DFT results

Calculations on Sr2Pd4As3 [I-4m2] with HSE03 yield a N(E) within ~0.4 eV of E_F of 0.322 states/eV per atom. With r2SCAN meta-GGA, we obtain for neutral Sb on the Zr site (11-fold site) in Zr6SiSb2 [P31m] (27 atoms per supercell) (remark: doubtful: the average over energy may be far from the value at the Fermi level itself, and can even change the other way) a N(E) within ~0.4 eV of E_F of 0.512 states/eV per atom. Calculations on GaIn3Sb2PAs [Pm] with DFT (PBEsol) yield an energy of mixing ΔE_mix (reference states: GaIn3P3As and GaIn3Sb3As, both in space group Pm) of 25.33 meV/atom. With HSEsol, we obtain for SiSn(001) surface [Pnnm] (hydrogen-terminated film, 10.6 Å thick) a calculated electronic band gap of 1.71 eV. Calculations on Cd at the In position in InScY2N4 [Pmm2] (1-in-4 replacement) with OFR2 (remark: doubtful: the moment doesn't fit the electron count, so bands are partly filled on this k-mesh) yield a net spin magnetic moment per cell of 0.610 μ_B and a maximum site-projected spin moment of 0.079 μ_B. With DFT (PBEsol), we obtain for the (110) surface of NiWO4 [P2/c] (7.1 Å film) (remark: not the ground state) an electron affinity of 6.79 eV. With DFT (PBEsol), we obtain for Pt4Ru5(110) surface [I4/mmm] (11.5 Å thick layer) a N(E) within ~0.2 eV of E_F of 1.000 states/eV per atom. With HSE06 hybrid DFT, we obtain for Bi5Y6Te(010) surface [C2/m] (6.6 Å thick layer) (remark: doubtful: it includes the strain energy of another functional's geometry) a surface energy σ of 1.11 J/m^2. Calculations on Zn2Ca3Ge4(010) surface [C2/m] (4.2 Å thick layer) with optB88-vdW yield a calculated electronic band gap of 0.00 eV. With SevenNet-l3i5 (machine-learned potential), we obtain for neutral Cr on the Al site in AlCrTi4N2 [P-6m2] (32-atom supercell, elemental reference states) a formation energy E_f of 2.28 eV. Calculations on GaAlBa3GeSi [Cc] with MACE-MPA-0 (machine-learned potential) yield an average volume per atom of 31.3 Å^3/atom. Calculations on rutile MoO2 [P4_2/mnm] with HISS yield a N(E) within ~0.2 eV of E_F of 0.196 states/eV per atom. With PET-OMat-S (machine-learned potential), we obtain for Ni4Pt3PdFe4Co4 [C2/m] a formation enthalpy of -0.07 eV per atom. With DFT (PBEsol), we obtain for Pd4Pt3Hf(100) surface [Immm] (9.8 Å thick layer) a vacuum work function of 5.04 eV. With r2SCAN-L, we obtain for a neutral P-site vacancy (3-fold site) in CaAsP2 [P-1] (32-atom supercell, elemental reference states) (remark: doubtful: it includes the strain energy of another functional's geometry) a formation energy E_f of 1.80 eV. With rVV10, we obtain for a neutral Se vacancy (next to 2 Ti and 1 W) in W2TiMoSe8 [Pmm2] (24-atom cell) (remark: doubtful: the average over energy may be far from the value at the Fermi level itself, and can even change the other way) a N(E) within ~0.4 eV of E_F of 0.200 states/eV per atom. Calculations on a neutral In-site vacancy in AlGa3InN5 [Imm2] (50 atoms per supercell) with HSE06 hybrid DFT yield a calculated HOMO-LUMO gap of 0.949 eV, a net spin magnetic moment per cell of 3 μ_B and a maximum site-projected spin moment of 0.666 μ_B. Calculations on a neutral O interstitial in MnLiO2 [Fddd] (32-atom supercell, elemental reference states) with DFT (PBEsol) yield a formation energy E_f of 1.87 eV. With TM, we obtain for Ca substituting for Mg in SrMg2Rh2 [I4/mmm] (10% Ca) a N(E) within ~0.4 eV of E_F of 0.595 states/eV per atom. With DFT (PBEsol), we obtain for the (101) surface of RhSn2 [I4/mcm] (6.4 Å film) a surface energy σ of 1.00 J/m^2. With SevenNet-l3i5 (machine-learned potential), we obtain for Al at the In position in Ga2In2PAs3 [Amm2] (1-in-8 replacement) a ΔE_sub of -0.60 eV. Calculations on AlCo3Nb2 [P6_3/mmc] with HSE06 hybrid DFT yield a N(E) within ~0.4 eV of E_F of 0.837 states/eV per atom. Calculations on Ni5FeMn4(101) surface [P4/mmm] (10.7 Å thick layer) with DFT (PBEsol) yield a magnetic moment per atom of 2.14 μB/atom. Calculations on CoAsO4 [Imma] with DFT-LDA (remark: doubtful) yield a reciprocal of the direction-averaged inverse hole effective mass of 4.004 m_0.